Calculated properties

## MnH2C6O4S [C2/c]
r2SCAN+rVV10 results
mean Bader effective charge QB of Mn: 1.62 e
mean Bader effective charge QB of H: 0.13 e
mean Bader effective charge QB of C: 0.51 e
mean Bader effective charge QB of O: -1.29 e
mean Bader effective charge QB of S: 0.27 e

## PtSbAs [P21/c]
DFT-r2SCAN results
mean Bader effective charge QB of Pt: -0.63 e
mean Bader effective charge QB of Sb: 0.61 e
mean Bader effective charge QB of As: 0.02 e

## In3Te [Pmmn]
r2SCAN+rVV10 results
mean Bader effective charge QB of In: 0.25 e
mean Bader effective charge QB of Te: -0.74 e

## Cu2CdSiSe3S [Cm]
DFT-r2SCAN results
mean Bader effective charge QB of Cu: 0.45 e
mean Bader effective charge QB of Cd: 0.86 e
mean Bader effective charge QB of Si: 2.24 e
mean Bader effective charge QB of Se: -0.95 e
mean Bader effective charge QB of S: -1.14 e

## Cs2Ag2NpSe4 [C2/m]
r2SCAN+rVV10 results
mean Bader effective charge QB of Cs: 0.77 e
mean Bader effective charge QB of Ag: 0.23 e
mean Bader effective charge QB of Np: 1.90 e
mean Bader effective charge QB of Se: -0.98 e

## V3Cr3Si2 [Pmm2]
DFT-r2SCAN results
mean Bader effective charge QB of V: 0.66 e
mean Bader effective charge QB of Cr: 0.14 e
mean Bader effective charge QB of Si: -1.20 e

## Cs2NpNb3O12 [R-3m]
DFT-r2SCAN results
mean Bader effective charge QB of Cs: 0.92 e
mean Bader effective charge QB of Np: 2.98 e
mean Bader effective charge QB of Nb: 2.92 e
mean Bader effective charge QB of O: -1.13 e

## Fr3MnO4 [Imm2]
r2SCAN+U+rVV10 results
mean Bader effective charge QB of Fr: 0.86 e
mean Bader effective charge QB of Mn: 1.94 e
mean Bader effective charge QB of O: -1.13 e